{"formula": "Zr2TiS3Se3", "case": "Zr-site Sn (next to 3 S and 3 Se) in a sheet, 1 in 6", "xc": "TM", "remark": "doubtful: it includes the strain energy of another functional's geometry", "substitution energy E_sub [eV]": 3.47}
{"formula": "BiSb5Se6Te3", "sg": "P1, No. 1", "case": "neutral vacancy on the Se sublattice (site 6 of 6), 30-atom cell", "xc": "r2SCAN+D3(BJ)", "average nearest-neighbor outward relaxation at the defect site [Å]": -0.069, "maximum displacement of a host atom from its unrelaxed position [Å]": 0.288}
{"formula": "La6As3TeSe2", "sg": "P-1", "case": "S substituting for Se, 1 in 6", "xc": "r²SCAN", "substitution energy E_sub [eV]": -0.15}
{"formula": "CrTiHfN3", "sg": "P3m1", "xc": "HSE06", "remark": "not the ground state; doubtful: it includes the strain energy of another functional's geometry", "formation energy per atom [eV/atom]": -1.37}
{"formula": "TiNb4Mo5 (110)", "sg": "P4/mmm, No. 123", "case": "6.8 Å film", "xc": "PBEsol", "work function φ [eV]": 4.66}
{"formula": "NdPt5", "sg": "P6/mmm", "xc": "MS0", "density of states N(E) averaged over approximately E_F ± 0.4 eV [states/eV per atom]": 1.065, "spin polarization P close to the Fermi level [%]": 44.43, "maximum site-projected spin moment [μB]": 2.826}
{"formula": "Ru2Ni3AlSi4", "sg": "Cmmm, No. 65", "xc": "r²SCAN", "cell volume per atom [Å³ per atom]": 11.7}
{"formula": "Ca4AuSnN2 (110)", "sg": "Amm2, No. 38", "case": "4.3 Å film", "xc": "PBEsol", "density of states N(E) averaged over approximately E_F ± 0.2 eV [states/eV per atom]": 0.502}
{"formula": "Mg2TiAu3 (101)", "sg": "P4/mmm, No. 123", "case": "9.1 Å film", "xc": "r²SCAN", "remark": "doubtful", "spin polarization P close to the Fermi level [%]": 27.29}
{"formula": "ordered Ga0.5Al0.5Te0.375Se0.625", "sg": "P3m1, No. 156", "case": "neutral vacancy on the Te sublattice (site 1 of 3), 48-atom cell, from the pure elements", "xc": "rVV10", "defect formation energy [eV]": 1.83}
{"formula": "Ga2BAs3", "sg": "I-4m2", "case": "(100) surface, 3.8 Å film", "xc": "MS-PBEl", "electron affinity χ [eV]": 3.55}
{"formula": "Zr2Pt3Se10", "sg": "P-3m1, No. 164", "xc": "rVV10", "density of states N(E) averaged over approximately E_F ± 0.4 eV [states/eV per atom]": 0.208}
{"formula": "2H-SnS2", "case": "Sn-site B, 1 in 9", "xc": "rVV10", "net magnetic moment of the simulation cell (spin only) [μB]": 0.999, "maximum site-projected spin moment [μB]": 0.227}
{"formula": "LuPd2Si (100)", "sg": "Pnma, No. 62", "case": "10.7 Å film", "xc": "PBEsol", "calculated electronic band gap [eV]": 0.00}
{"formula": "CoPtF6 (10-10)", "sg": "R-3, No. 148", "case": "5.8 Å film", "xc": "HISS", "calculated electronic band gap [eV]": 1.23}
{"formula": "BeGePAs", "sg": "Cc, No. 9", "case": "P-site Si, 1 in 8", "xc": "r²SCAN", "a-axis lattice constant [Å]": 7.511, "cell parameter along the b axis [Å]": 7.457, "cell length c [Å]": 6.526, "average bond length at the dopant site (4 nearest neighbors) [Å]": 2.313, "relative change in mean atomic volume [%]": 0.503}